Computed values

P-doped amorphous SiO2 (PSG) with eight Si atoms for every P atom (simulation cell Si32P4O74), one CO molecule, at one supercell's bottleneck, ringed by 9 Si, 1 P and 10 O atoms and centred 2.22 Å from the nearest atom of the empty host, with a closest C–O contact of 2.46 Å by PBE0-D3(BJ) on r2SCAN+rVV10 geometries (remark: not checked against measurements; the glass is a bond-switching model) => activation energy for permeation, from the gas phase to the top of the easiest path through the glass 0.96 eV, ETS − E_min for diffusion (TS: highest point of the easiest path through the glass, min: lowest-energy site) 1.33 eV
siloxane-bridged (0001) surface of α-quartz SiO2, initially bare, after substitution of 2 Cl for each of 3.5 O atoms per nm², cell area 1.44 nm² by r2SCAN+rVV10 (remark: a rebuilt layer, which a real surface needn't reach) => pre-modification mean Bader charge, lifted surface Si bonded to 1 added Cl 3.35 e, mean Bader charge of lifted surface Si bonded to 1 Cl from the added atoms, after modification 3.29 e, mean intact Si–O back-bond length prior to modification for a raised surface Si atom that binds 1 added Cl 1.607 Å, average length of the intact Si–O back bonds after surface modification (lifted surface Si bonded to 1 added Cl) 1.614 Å
molybdenum monophosphide (MoP) (P-6m2) by r2SCAN => lattice parameter a 3.237 Å, unit-cell edge length c 3.184 Å; vs experiment: a = 3.23, c = 3.207 Å (WC type, hexagonal)
(120) twin boundary of monoclinic ZrO2 by HSE06 (remark: from thin grains and few k-points, so it can be tenths of an eV off) => theoretical Eg 5.25 eV, highest occupied eigenvalue relative to the bulk VBM 0.08 eV, lowest empty level relative to the bottom of the bulk conduction band 0.10 eV
amorphous In-Ga oxide (In:Ga = 1:5), Ga atom (bonded to 5 O; to 4 O without the defect; 2.39 Å from the defect) at interstitial H (charge -1; as a hydroxyl; nearest metals Ga at 2.4 Å, Ga at 2.7 Å, In at 2.7 Å, Ga at 2.9 Å and Ga at 3.6 Å) by r2SCAN (remark: not checked against measurements; a learned potential made the glass; metals trap two of the electrons, and in HSE06 such forms are almost never as stable as charge +1; includes a lasting rearrangement of the glass; without the cell's charged background, about 0.2 eV higher per unit of positive charge; with the core hole its sign may differ) => Ga 1s BE shift (initial state only) vs. mean Ga BE of the defect-free film -0.57 eV, Ga 1s binding energy shift in the initial-state approximation, relative to the same atom without the defect -0.31 eV
wurtzite AlN with La on 16.7% of the cation sites, stress-free, one quasi-random Al40La8N48 cell by r2SCAN+rVV10 (remark: not checked against measurements) => lattice parameter a 3.245 Å, unit-cell edge c 5.192 Å
gaseous As(tBu)Cl2, name: (tert-butyl)dichloroarsine by ωB97M-V//ωB97X-D3(BJ) => vertical ionization energy 9.31 eV
Ca-doped SrHfO3 perovskite (2 Ca replacing Sr per 8 f.u.), one quasi-random atomic arrangement, vanishing stress tensor, symmetry P21/m, pseudo-cubic axes a, b, c from shortest to longest by LDA (remark: not checked against measurements) => lattice parameter a 4.006 Å, lattice constant b 4.009 Å, cell parameter along the c axis 4.025 Å, unit-cell volume per formula unit (V/Z) 64.66 Å3, average cation–anion–cation bond angle between linked octahedra 152.6 degrees, maximum deviation from 90° of the angles between lattice vectors 0.8 degrees
bare RuAl(110), I atom (bonded to Si; one of 2 alike) of intact adsorbed SiI4, coverage 1.00 per nm² by r2SCAN ΔSCF on r2SCAN+rVV10 geometries (remark: not checked against measurements; at best metastable, as a reacted form is lower; a charge-transfer final state, so the main line may lie higher) => I 3d5/2 CLS vs. Si-bonded I in gas-phase SiI4 (WF of the adsorbate-free surface added) -2.73 eV, final-state component ΔE_final of the I 3d5/2 shift from I bonded to Si in SiI4 gas, after addition of the work function of the surface without adsorbate -2.07 eV
bare Ru(0001), reaction Ru(cymene)(chd) → C16H21Ru* + H* (by C-H scission; Ru(cymene)(chd) = (1,3-cyclohexadiene)(p-cymene)ruthenium) at a full inhibitor layer of acetic acid (bound by AcOH → C2H3O2* + ½ H2; 7.6 per nm²), 1.57 nm² cell, gas at 10 Pa by transition-state theory on r2SCAN+rVV10 (remark: not checked against measurements; from a constrained structure, not a true saddle; the inhibitors move aside, over an unknown barrier; with estimated vibrations) => log10 of the prefactor of the reaction from the adsorbed state in s⁻¹ at 250 °C 12.3, log10(k/s⁻¹) from the adsorbed state at 250 °C -28.3
hydrogen interstitial (H_i) in a-In-Ga-Zn-O with In:Ga:Zn = 5:1:6, model 2 (162 atoms/cell), Fermi level at EC, reservoir ½H2 by HSE06 (remark: a learned potential made the glass; not checked against measurements) => E_f at the most stable site (q = +1) -1.13 eV, formation energy E_f at the most favorable site for charge -1, with the -1 state restricted to the hydride 0.59 eV
α-Al2O3 (R-3c), interstitial C, net spin 1 μB at charge +1 and 0 μB at charge 0, in a metastable form at charge +1 by DD-r2SCAN (remark: one charge is never the lowest (negative U); a lower electronic state was found; such barriers missed their lab check, and real ones can be far lower) => classical electron capture barrier at charge +1 from the configuration coordinate diagram 2.24 eV, Marcus barrier for conduction-band electron capture by the +1 charge state 2.26 eV, classical barrier to hole trapping by the defect in charge state 0, from configuration-coordinate curves 2.05 eV, Marcus-theory energy barrier to hole capture, initial charge 0 1.65 eV
gaseous P(OMe)2, name: dimethoxophosphorus by CCSD(T)//ωB97X-D3(BJ) (remark: not checked against measurements) => vertical ionization energy 7.53 eV, adiabatic ionization potential 6.43 eV, VEA 0.30 eV, adiabatic electron affinity 0.60 eV, VDE of the anion 0.83 eV
Br atom loss from gas-phase AlH2Br⁻ to give AlH2⁻ by ωB97M-V//ωB97X-D3(BJ) (remark: not checked against measurements) => dissociation energy at 0 K 3.92 eV
6-atom Pd cluster on the bare TiN(100) surface, unreacted on the surface by r2SCAN+rVV10 (remark: this method missed its lab check; a larger cell may hold a lower, longer shape) => energy of the heaped or upright form less the flat-lying form -0.22 eV
adsorbate reaction BF* + H* ⟶ HF* + B* on the (110) surface of molybdenum by rev-vdW-DF2 (remark: this method missed its lab check; only an estimate, as no saddle converged) => reaction barrier referenced to the separately adsorbed reactants 2.57 eV
dissociation of adsorbed SiClF into adsorbed SiF and an adsorbed Cl atom on Si-terminated MnP-type RhSi(011) (axes b < a < c) by rev-vdW-DF2 (remark: this method missed its lab check) => transition-state energy relative to the adsorbed reactant 0.35 eV
vacancy of Se in free-standing monolayer MoSSe (Janus 2H) by rev-vdW-DF2 (remark: such values missed their lab check) => transition level ε(0/−1) measured from the VBM 1.45 eV, transition level ε(0/−1) measured down from the CBM 0.17 eV, (0/-1) charge transition level relative to the vacuum level -4.42 eV
amorphous InGaZnO4 with a low mass density of 5.24 g cm⁻³, 10 O atoms (those within 4 Å of the defect) at an O vacancy (charge +2; the missing O was bonded to 1 In and 2 Ga; nearest metals Ga at 1.9 Å, Ga at 2.0 Å, In at 2.6 Å, In at 3.0 Å and Zn at 3.5 Å) by r2SCAN (remark: not checked against measurements; a learned potential made the glass; without the cell's charged background, about 0.2 eV higher per unit of positive charge) => average initial-state O 1s BE shift vs. the same atoms in the defect-free cell 0.41 eV
β-Si3N4(0001) with 6.0 NH2/nm² and 6.0 NH/nm², band of the symmetric N-H stretch of hydrogen-bonded NH2 bonded to Si (the lower in wavenumber of 2 such; 2 modes per cell) at the reacting site after the step N-MoF5* + NH3 → N-MoF4(NH2)* + HF (earlier: MoF6 binds at N-H and loses F as HF; one surface proton had also moved), simulation cell of 1.5 nm² by rev-vdW-DF2 (remark: not checked against measurements; the product may have lower forms) => absolute IR intensity A per cell (E-field perpendicular to the surface) 13 km/mol
CHCHCHCC on the mixed nickel/silicon-terminated NiSi (111) surface by rev-vdW-DF2 => nearest surface Si distance from adsorbate C 1.85 Å, nearest surface Ni distance from adsorbate C 2.11 Å, r_max(C–C), adsorbate-internal bonds 1.46 Å, longest intra-adsorbate C-H bond length 1.10 Å
conversion of surface-bound cyclo[CCH(O)CHCHCHCH] to cyclo[CCCH(O)CHCHCH] by O adatoms, with OH* as co-product, on Rh(211) by harmonic transition-state theory on optB88-vdW//rev-vdW-DF2 (remark: the same calculation in rev-vdW-DF2 missed its lab check on barriers) => log10 of the forward rate constant in s⁻¹ at 200 °C, per site at unit coverages 2.5, log10 of the forward rate constant in s⁻¹ at 300 °C, per site at unit coverages 4.4, log10 of the forward rate constant in s⁻¹ at 400 °C, per site at unit coverages 5.8, log10 of the reverse rate constant in s⁻¹ at 300 °C, per site at unit coverages 2.5
diamond cubic Si (Fd-3m), Pt on Si's site next to interstitial H, charge -1, C1 but nearly Cs symmetry, atom: the defect's H, with 1 Pt as neighbours by r2SCAN (remark: the ground state's spin is unsure) => highest local vibrational mode (LVM) frequency with only this atom allowed to move 2006 1/cm, Einstein wavenumber along the intermediate principal axis (all other atoms fixed) 610 1/cm, ν̃_E (softest axis, all other atoms fixed) 555 1/cm
gas-phase dissociation SiMe2(OSiMe3)2 → SiMe2(OSiMe3) + OSiMe3, parent molecule: octamethyltrisiloxane by PBE0-D3(BJ)//ωB97X-D3(BJ) (remark: not checked against measurements) => dissociation energy at 0 K 5.80 eV